Simulation summary

1. BeCdGe2As4 (I-4): HSE06+SOC intrinsic carrier conc. (T = 600 K) 2.9e+15 cm⁻³, intrinsic carrier conc. (T = 900 K) 1.3e+17 cm⁻³
2. YB4 (yttrium tetraboride) (P4/mbm): r2SCAN+SOC (remark: The undoped crystal's own electrons and holes change the coefficient by 10 μV/K or more up to 10²¹ per cm³ at 300 K, up to 10²¹ at 600 K and up to 10²¹ at 900 K, and the second set's often at heavier doping and lower temperature too. Those values hang on the overlap, and on giving electrons and holes the same relaxation time. r2SCAN can close a real gap. HSE06 gives these bands no gap) intrinsic carrier conc. (T = 300 K) 8.5e+20 cm⁻³, intrinsic carrier conc. (T = 600 K) 9e+20 cm⁻³, intrinsic carrier conc. (T = 900 K) 9.8e+20 cm⁻³
3. Sc3OsC4 (C2/m): HSE06+SOC intrinsic carrier conc. (T = 300 K) 1e+21 cm⁻³, intrinsic carrier conc. (T = 600 K) 1.1e+21 cm⁻³, intrinsic carrier conc. (T = 900 K) 1.1e+21 cm⁻³
4. Sr3InP3 (Pnma): r2SCAN+SOC (remark: The undoped crystal's own electrons and holes change the coefficient by 10 μV/K or more up to 10¹⁸ per cm³ at 900 K, and the second set's often at heavier doping and lower temperature too. Those values hang on the gap, and on giving electrons and holes the same relaxation time. r2SCAN usually makes a gap too narrow. HSE06 gives these bands a gap of 1.42 eV) intrinsic carrier conc. (T = 600 K) 1.5e+15 cm⁻³, intrinsic carrier conc. (T = 900 K) 1.1e+17 cm⁻³
5. ErZnAsO (P4/nmm): HSE06 intrinsic carrier conc. (T = 900 K) 3.4e+15 cm⁻³
6. GeAs2Se4 (R-3m): r2SCAN+SOC (remark: The undoped crystal's own electrons and holes change the coefficient by 10 μV/K or more up to 10¹⁸ per cm³ at 600 K and up to 10¹⁹ at 900 K, and the second set's often at heavier doping and lower temperature too. Those values hang on the gap, and on giving electrons and holes the same relaxation time. r2SCAN usually makes a gap too narrow. HSE06 gives these bands a gap of 0.75 eV) intrinsic carrier conc. (T = 300 K) 3.1e+14 cm⁻³, intrinsic carrier conc. (T = 600 K) 3.5e+17 cm⁻³, intrinsic carrier conc. (T = 900 K) 5.3e+18 cm⁻³
7. InAl2As3 (Cc): r2SCAN+SOC intrinsic carrier conc. (T = 900 K) 1.9e+15 cm⁻³
8. SrZnHf2N4 (Cmcm): r2SCAN+SOC (remark: The undoped crystal's own electrons and holes change the coefficient by 10 μV/K or more up to 10¹⁸ per cm³ at 900 K, and the second set's often at heavier doping and lower temperature too. Those values hang on the gap, and on giving electrons and holes the same relaxation time. r2SCAN usually makes a gap too narrow. HSE06 gives these bands a gap of 1.57 eV) intrinsic carrier conc. (T = 600 K) 5.3e+15 cm⁻³, intrinsic carrier conc. (T = 900 K) 2.9e+17 cm⁻³
9. Ba3Ge2N2 (P21/m): r2SCAN+SOC (remark: The undoped crystal's own electrons and holes change the coefficient by 10 μV/K or more up to 10²¹ per cm³ at 300 K, up to 10²¹ at 600 K and up to 10²¹ at 900 K, and the second set's often at heavier doping and lower temperature too. Those values, of which some even have their sign reversed, hang on the overlap, and on giving electrons and holes the same relaxation time. r2SCAN can close a real gap. HSE06 gives these bands no gap) intrinsic carrier conc. (T = 300 K) 3.3e+21 cm⁻³, intrinsic carrier conc. (T = 600 K) 3.3e+21 cm⁻³, intrinsic carrier conc. (T = 900 K) 3.3e+21 cm⁻³
10. TmCuSn (P63/mmc): r2SCAN+SOC (remark: The undoped crystal's own electrons and holes change the coefficient by 10 μV/K or more up to 10²¹ per cm³ at 300 K, up to 10²¹ at 600 K and up to 10²¹ at 900 K, and the second set's often at heavier doping and lower temperature too. Those values, of which some even have their sign reversed, hang on the overlap, and on giving electrons and holes the same relaxation time. r2SCAN can close a real gap. In the DFT code and without spin-orbit coupling, HSE06 gives these bands no gap) intrinsic carrier conc. (T = 300 K) 1.7e+21 cm⁻³, intrinsic carrier conc. (T = 600 K) 1.8e+21 cm⁻³, intrinsic carrier conc. (T = 900 K) 1.8e+21 cm⁻³
11. MgCdTeSe (R3m): r2SCAN+SOC intrinsic carrier conc. (T = 900 K) 7e+15 cm⁻³
12. AgCuCdSiTe4 (I-4): r2SCAN+SOC (remark: The undoped crystal's own electrons and holes change the coefficient by 10 μV/K or more up to 10¹⁸ per cm³ at 600 K and up to 10¹⁹ at 900 K, and the second set's often at heavier doping and lower temperature too. Those values, of which some even have their sign reversed, hang on the gap, and on giving electrons and holes the same relaxation time. r2SCAN usually makes a gap too narrow. HSE06 gives these bands a gap of 0.96 eV) intrinsic carrier conc. (T = 300 K) 1.8e+14 cm⁻³, intrinsic carrier conc. (T = 600 K) 1.1e+17 cm⁻³, intrinsic carrier conc. (T = 900 K) 1.4e+18 cm⁻³
13. HoNiSb (F-43m): HSE06 intrinsic carrier conc. (T = 300 K) 7.3e+15 cm⁻³, intrinsic carrier conc. (T = 600 K) 1.4e+18 cm⁻³, intrinsic carrier conc. (T = 900 K) 9.9e+18 cm⁻³
14. La3CuSiSe7 (P63): r2SCAN+SOC intrinsic carrier conc. (T = 900 K) 4.6e+15 cm⁻³
15. Ga2GeSe (I-42d): r2SCAN+SOC (remark: The undoped crystal's own electrons and holes change the coefficient by 10 μV/K or more up to 10¹⁸ per cm³ at 900 K, and the second set's often at heavier doping and lower temperature too. Those values hang on the gap, and on giving electrons and holes the same relaxation time. r2SCAN usually makes a gap too narrow. HSE06 gives these bands a gap of 1.14 eV) intrinsic carrier conc. (T = 600 K) 6.7e+15 cm⁻³, intrinsic carrier conc. (T = 900 K) 1.8e+17 cm⁻³
16. Ag2MgSiSe3S (Cm): r2SCAN+SOC intrinsic carrier conc. (T = 900 K) 1.3e+16 cm⁻³
17. BaSr3Bi2O (I4mm): HSE06+SOC intrinsic carrier conc. (T = 600 K) 2.1e+16 cm⁻³, intrinsic carrier conc. (T = 900 K) 3.9e+17 cm⁻³
18. ScAgGe (P-62m): HSE06+SOC intrinsic carrier conc. (T = 300 K) 2.1e+20 cm⁻³, intrinsic carrier conc. (T = 600 K) 2.8e+20 cm⁻³, intrinsic carrier conc. (T = 900 K) 3.8e+20 cm⁻³
19. ZnTe (Cmcm): r2SCAN+SOC (remark: The undoped crystal's own electrons and holes change the coefficient by 10 μV/K or more up to 10²¹ per cm³ at 300 K, up to 10²¹ at 600 K and up to 10²¹ at 900 K, and the second set's often at heavier doping and lower temperature too. Those values hang on the overlap, and on giving electrons and holes the same relaxation time. r2SCAN can close a real gap) intrinsic carrier conc. (T = 300 K) 1.8e+21 cm⁻³, intrinsic carrier conc. (T = 600 K) 1.8e+21 cm⁻³, intrinsic carrier conc. (T = 900 K) 1.9e+21 cm⁻³
20. Sr2SnSbP (P21/m): r2SCAN+SOC (remark: The undoped crystal's own electrons and holes change the coefficient by 10 μV/K or more up to 10¹⁸ per cm³ at 600 K and up to 10¹⁹ at 900 K, and the second set's often at heavier doping and lower temperature too. Those values, of which some even have their sign reversed, hang on the gap, and on giving electrons and holes the same relaxation time. r2SCAN usually makes a gap too narrow. HSE06 gives these bands a gap of 0.83 eV) intrinsic carrier conc. (T = 600 K) 1.2e+17 cm⁻³, intrinsic carrier conc. (T = 900 K) 1.7e+18 cm⁻³
21. Bi3AsS6 (P21/m): HSE06+SOC intrinsic carrier conc. (T = 600 K) 1.5e+16 cm⁻³, intrinsic carrier conc. (T = 900 K) 5.7e+17 cm⁻³
22. BiCuW2O8 (P-1): HSE06+SOC intrinsic carrier conc. (T = 900 K) 7.4e+15 cm⁻³
23. AgInHfS4 (Imma): HSE06+SOC intrinsic carrier conc. (T = 900 K) 6e+15 cm⁻³
24. WCoB (Pnma): r2SCAN+SOC (remark: The undoped crystal's own electrons and holes change the coefficient by 10 μV/K or more up to 10²¹ per cm³ at 300 K, up to 10²¹ at 600 K and up to 10²¹ at 900 K, and the second set's often at heavier doping and lower temperature too. Those values, of which some even have their sign reversed, hang on the overlap, and on giving electrons and holes the same relaxation time. r2SCAN can close a real gap. HSE06 gives these bands no gap) intrinsic carrier conc. (T = 300 K) 1.1e+21 cm⁻³, intrinsic carrier conc. (T = 600 K) 1.3e+21 cm⁻³, intrinsic carrier conc. (T = 900 K) 1.7e+21 cm⁻³